{"compound": "MoIr2", "space_group": "Pnma", "system": "(100) surface, 9.5 Å film", "method": "r²SCAN+SOC", "work function [eV]": 4.90}
{"compound": "Na2Li2HfO4", "space_group": "P-1", "method": "r2SCAN", "theoretical band gap [eV]": 3.91}
{"compound": "trigonal Zr₄V₂C₃N₃", "space_group": "P3m1, #156", "method": "optB86b-vdW", "density of states within about 0.4 eV of the Fermi level [states/eV per atom]": 0.466, "spin polarisation near the Fermi level [%]": 19.48, "largest spin moment on one atom [μB]": 1.042}
{"compound": "orthorhombic Sc₂Pd₂Ge₃", "space_group": "Cmcm, #63", "method": "r2SCAN", "lattice constant a [Å]": 4.028, "lattice constant b [Å]": 17.63, "lattice constant c [Å]": 6.922, "density [g/cm³]": 7.036, "mean distance to the nearest neighbour [Å]": 2.580, "shortest distance between two atoms [Å]": 2.404}
{"compound": "Sr₄RhAg₂", "system": "(110) thin film, film thickness ~13 Å, plane indexed on the ordered lattice, Na replacing the outermost Sr atoms", "method": "HSE06", "work function [eV]": 2.71}
{"compound": "rhombohedral Sc₄AgIn₂Ga", "space_group": "R-3m, #166", "system": "(10-10) slab, d_slab = 5.6 Å", "method": "PBEsol", "density of states within about 0.2 eV of the Fermi level [states/eV per atom]": 1.208}
{"compound": "tetragonal PrCu₂Ge₂", "space_group": "I4/mmm, #139", "system": "neutral V_Pr, 25 atoms per supercell, pure elements as reference", "method": "SevenNet-0 (machine-learned potential)", "defect formation energy [eV]": 3.64}
{"compound": "trigonal ordered GaTe₀.₁₂₅Se₀.₆₂₅S₀.₂₅", "space_group": "P3m1, #156", "system": "neutral V_S (site 2 of 2), 48 atoms per supercell, pure elements as reference", "method": "rVV10", "defect formation energy [eV]": 3.15}
{"compound": "VTe5", "system": "sheet", "method": "BEEF-vdW", "work function [eV]": 4.57}
{"compound": "Pd5Ag2Te", "space_group": "I4mm", "system": "neutral Ag-on-Pd antisite (12-fold site), 32-atom cell", "method": "PBEsol", "density of states within about 0.4 eV of the Fermi level [states/eV per atom]": 0.472}
{"compound": "YbAl3", "system": "(311) film, about 8 Å thick, with In for the outermost Al", "method": "HSE06", "density of states within about 0.2 eV of the Fermi level [states/eV per atom]": 0.369}
{"compound": "tetragonal NbRuCu", "space_group": "I4mm, #107", "method": "BEEF-vdW", "remark": "doubtful: it includes the strain energy of another functional's geometry", "energy of formation [eV/atom]": -0.08}
{"compound": "cubic TiV₂Ru", "space_group": "F-43m, #216", "system": "neutral vanadium-on-Ru antisite, supercell size: 32 atoms", "method": "r2SCAN", "mean outward shift of the defect site's first shell of neighbours [Å]": 0.023, "largest shift of a host atom [Å]": 0.054}
{"compound": "trigonal Ba₃ScPb₂O₉", "space_group": "P-3m1, #164", "system": "neutral V_Ba (site 2 of 2), 30 atoms per supercell, pure elements as reference", "method": "HSE06", "remark": "doubtful: it includes the strain energy of another functional's geometry", "defect formation energy [eV]": 11.17}
{"compound": "VSe₅", "system": "Ti_V in a sheet, site fraction 1/6", "method": "r2SCAN", "lattice constant a [Å]": 3.577, "lattice constant b [Å]": 12.10, "height between the outermost atoms [Å]": 4.876, "mean distance from the doped site to its 8 nearest neighbours [Å]": 2.638, "change in area per atom [%]": 0.160}
{"compound": "Ti5C4O", "space_group": "Immm", "system": "(001) surface, 7.6 Å film", "method": "PBEsol", "density of states within about 0.2 eV of the Fermi level [states/eV per atom]": 0.264}
{"compound": "orthorhombic Mg₂BiPO₆", "space_group": "Cmcm, #63", "system": "S_O (4-fold site), site fraction 1/24", "method": "WC", "remark": "doubtful: it includes the strain energy of another functional's geometry", "substitution energy [eV]": 3.64}
{"compound": "VOF2", "space_group": "Pnn2", "system": "Mn substituting for V, 1 in 8", "method": "r²SCAN+rVV10", "net spin moment of the cell [μB]": 10, "largest spin moment on one atom [μB]": 3.351}
{"compound": "tetragonal CeAu₄ZnGa", "space_group": "I-4m2, #119", "method": "LDA", "density of states within about 0.4 eV of the Fermi level [states/eV per atom]": 1.589, "spin polarisation near the Fermi level [%]": 34.21, "largest spin moment on one atom [μB]": 0.448}
{"compound": "trigonal MgZn₂SeTe₂", "space_group": "P3m1, #156", "system": "As_Te (next to 3 Mg and 1 Zn), site fraction 1/18", "method": "r2SCAN", "substitution energy [eV]": 1.62}
{"compound": "hexagonal MgB₂", "system": "Lu_Mg, site fraction 1/24", "method": "r2SCAN", "density of states within about 0.4 eV of the Fermi level [states/eV per atom]": 0.208}
{"compound": "hexagonal La₂Zn₆Ge₃", "space_group": "P-62m, #189", "system": "(10-10) slab, d_slab = 13.2 Å", "method": "LDA", "density of states within about 0.2 eV of the Fermi level [states/eV per atom]": 0.360}
{"compound": "tetragonal La₂Zn₂AsSbO₂", "space_group": "P4mm, #99", "system": "In_Zn, site fraction 1/8", "method": "r2SCAN", "remark": "doubtful", "substitution energy [eV]": 1.17}
{"compound": "orthorhombic VPd₁₁", "space_group": "Cmmm, #65", "system": "(0 1 0) slab, d_slab = 17.4 Å", "method": "r2SCAN", "mean distance to the nearest neighbour [Å]": 2.681, "distance between the film's outermost nuclei [Å]": 15.53, "shortest distance between two atoms [Å]": 2.618}
{"compound": "Pd3Rh4PtAg4", "space_group": "Cm", "method": "MACE-MPA-0 (machine-learned potential)", "volume [Å³/atom]": 15.8}
{"compound": "tetragonal Fr₂MoOCl₅", "space_group": "I4mm, #107", "method": "PBEsol", "bulk modulus [GPa]": 11}
{"compound": "tetragonal ordered In₀.₈Ga₀.₂As", "space_group": "I4/m, #87", "method": "PET-MAD-S 1.6 (machine-learned potential)", "bulk modulus [GPa]": 66}
{"compound": "In6Ga2Bi", "space_group": "C2/m", "method": "LDA", "remark": "doubtful", "density of states within about 0.2 eV of the Fermi level [states/eV per atom]": 0.426}
{"compound": "orthorhombic MoSSe", "space_group": "Pmmn, #59", "system": "two-dimensional structure, 1 layer thick", "method": "HSE06+D3", "theoretical smallest direct gap [eV]": 2.135}
{"compound": "Au2Ga2Sn", "space_group": "P63/mmc", "method": "PBEsol", "lowest optical phonon at the zone centre (negative if imaginary) [cm⁻¹]": 28.91}
{"compound": "In8P4As3Sb", "space_group": "P3m1", "system": "neutral In vacancy (site 1 of 8), 48-atom cell, from the pure elements", "method": "OFR2", "remark": "doubtful: it includes the strain energy of another functional's geometry", "defect formation energy [eV]": 4.13}
{"compound": "tetragonal Zr₂PdAu", "space_group": "P4/mmm, #123", "system": "neutral V_Au, supercell size: 32 atoms", "method": "r²SCAN+SOC", "density of states within about 0.4 eV of the Fermi level [states/eV per atom]": 0.991}